First-principles data

[r²SCAN] RbCdSbBr6 (P312): ρ = 3.864 g/cm^3, mean NN distance = 2.868 Å, unit-cell parameter a = 7.241 Å, c-axis length = 7.563 Å, average distance from Br to its 2 nearest neighbors = 2.807 Å
[r²SCAN] tetragonal Nb4C5 (I4/m, #87): ρ = 6.542 g/cm^3, mean NN distance = 2.153 Å, unit-cell parameter a = 7.066 Å, c-axis length = 4.390 Å, average distance from Nb to its 6 nearest neighbors = 2.211 Å
[r²SCAN] rhombohedral ordered Hf1.5Zr0.5Se3 (R-3, #148): ρ = 7.873 g/cm^3, mean NN distance = 2.683 Å, unit-cell parameter a = 6.505 Å, c-axis length = 19.00 Å, average distance from Hf to its 6 nearest neighbors = 2.696 Å, average distance from Zr to its 6 nearest neighbors = 2.720 Å
[r²SCAN+D3(BJ)] monoclinic ordered TaSe1.75S0.25 (Pm, #6): ρ = 8.364 g/cm^3, mean NN distance = 2.554 Å, unit-cell parameter a = 5.984 Å, lattice constant b = 3.457 Å, c-axis length = 12.72 Å, β (conventional cell) = 99.15 degrees
[r²SCAN] orthorhombic NbAgIn (Cmcm, #63): ρ = 9.265 g/cm^3, mean NN distance = 2.796 Å, average distance from Ag to its 11 nearest neighbors = 2.962 Å
[r²SCAN] cubic La3YN4 (Pm-3m, #221): ρ = 6.569 g/cm^3, mean NN distance = 2.608 Å, unit-cell parameter a = 5.217 Å, average distance from La to its 6 nearest neighbors = 2.608 Å, average distance from Y to its 6 nearest neighbors = 2.608 Å
[HSE] Ag2Ga2S3O (C2): ρ = 4.952 g/cm^3, mean NN distance = 2.181 Å, unit-cell parameter a = 11.05 Å, lattice constant b = 5.793 Å, c-axis length = 5.514 Å, β (conventional cell) = 117.4 degrees
[r²SCAN+D3(BJ)] orthorhombic ordered Ta0.25Nb0.75S2 (Imm2, #44): ρ = 5.176 g/cm^3, mean NN distance = 2.463 Å, unit-cell parameter a = 3.326 Å, lattice constant b = 23.94 Å, c-axis length = 5.770 Å, average distance from Ta to its 6 nearest neighbors = 2.466 Å
[r²SCAN] orthorhombic Hf5ZrFeSn2 (Amm2, #38): ρ = 11.37 g/cm^3, mean NN distance = 2.798 Å, unit-cell parameter a = 3.380 Å, lattice constant b = 13.82 Å, c-axis length = 7.983 Å, average distance from Zr to its 2 nearest neighbors = 2.564 Å
[r²SCAN] Ba3SiGe2O9 (R-3m): ρ = 6.325 g/cm^3, mean NN distance = 2.042 Å, unit-cell parameter a = 5.666 Å, c-axis length = 20.66 Å, average distance from Si to its 6 nearest neighbors = 1.807 Å, average distance from Ge to its 6 nearest neighbors = 1.920 Å
[r²SCAN] Sc3AsSeS (Imm2): ρ = 4.543 g/cm^3, mean NN distance = 2.646 Å, average distance from Se to its 6 nearest neighbors = 2.750 Å, average distance from S to its 6 nearest neighbors = 2.655 Å
[GGA-PBEsol] orthorhombic FrLi2P (Pmmn, #59): ρ = 4.485 g/cm^3, mean NN distance = 2.763 Å, unit-cell parameter a = 4.352 Å, lattice constant b = 6.838 Å, c-axis length = 6.665 Å, average distance from Li to its 6 nearest neighbors = 2.545 Å
[HSE] Rb4RhO4 (C2/m): ρ = 4.339 g/cm^3, mean NN distance = 2.309 Å, unit-cell parameter a = 9.692 Å, lattice constant b = 6.536 Å, c-axis length = 6.431 Å, β (conventional cell) = 107.1 degrees
[r²SCAN+D3(BJ)] As4Te3S3 (Cm): ρ = 5.118 g/cm^3, mean NN distance = 2.461 Å, unit-cell parameter a = 13.73 Å, lattice constant b = 3.802 Å, c-axis length = 9.727 Å, β (conventional cell) = 95.55 degrees
[r²SCAN] tetragonal ordered Zr0.25Ti0.75NH (I4mm, #107): ρ = 4.044 g/cm^3, mean NN distance = 2.083 Å, unit-cell parameter a = 5.026 Å, c-axis length = 9.587 Å, average distance from Zr to its 8 nearest neighbors = 2.187 Å, average distance from Ti to its 8 nearest neighbors = 2.144 Å
[HSE] HfZr2TiS6O2 (C2): ρ = 3.954 g/cm^3, mean NN distance = 2.193 Å, unit-cell parameter a = 6.972 Å, lattice constant b = 10.96 Å, c-axis length = 6.962 Å, β (conventional cell) = 90.51 degrees
[HSE] tetragonal CaZnW2O8 (I-4, #82): ρ = 6.873 g/cm^3, mean NN distance = 1.885 Å, unit-cell parameter a = 5.146 Å, c-axis length = 10.97 Å, average distance from Ca to its 8 nearest neighbors = 2.409 Å, average distance from Zn to its 8 nearest neighbors = 2.337 Å
[r²SCAN] triclinic Al3Sc6InGa2N12 (P-1, #2): ρ = 5.118 g/cm^3, mean NN distance = 2.137 Å, unit-cell parameter a = 6.147 Å, lattice constant b = 6.227 Å, c-axis length = 6.884 Å, average distance from In to its 6 nearest neighbors = 2.231 Å
[HSE] orthorhombic ordered Ta0.25Nb0.75O2F (Pmm2, #25): ρ = 4.576 g/cm^3, mean NN distance = 1.931 Å, unit-cell parameter a = 5.611 Å, lattice constant b = 7.620 Å, c-axis length = 5.633 Å, average distance from Ta to its 6 nearest neighbors = 1.960 Å
[r²SCAN+D3(BJ)] Al2Sn2Si2O11 (P-1): ρ = 3.669 g/cm^3, mean NN distance = 1.700 Å, unit-cell parameter a = 5.310 Å, lattice constant b = 5.415 Å, c-axis length = 9.424 Å, average distance from Si to its 4 nearest neighbors = 1.631 Å
[HSE] rhombohedral CsRb2Ag3BiSb (R3m, #160): ρ = 5.435 g/cm^3, mean NN distance = 3.180 Å, unit-cell parameter a = 6.574 Å, c-axis length = 23.46 Å, average distance from Bi to its 3 nearest neighbors = 2.795 Å, average distance from Sb to its 3 nearest neighbors = 2.717 Å
[r²SCAN] orthorhombic ordered Ti3Mo0.5W0.5Si4 (Cmmm, #65): ρ = 5.698 g/cm^3, mean NN distance = 2.567 Å, unit-cell parameter a = 7.037 Å, lattice constant b = 8.746 Å, c-axis length = 7.498 Å, average distance from Mo to its 12 nearest neighbors = 2.753 Å
[r²SCAN] monoclinic Hf2Zr3BN4 (C2/m, #12): ρ = 9.409 g/cm^3, mean NN distance = 2.275 Å, unit-cell parameter a = 10.34 Å, lattice constant b = 4.598 Å, c-axis length = 7.317 Å, β (conventional cell) = 134.9 degrees
[r²SCAN] K2CoF6 (Fm-3m): ρ = 3.083 g/cm^3, mean NN distance = 2.079 Å, unit-cell parameter a = 8.148 Å, average distance from K to its 12 nearest neighbors = 2.887 Å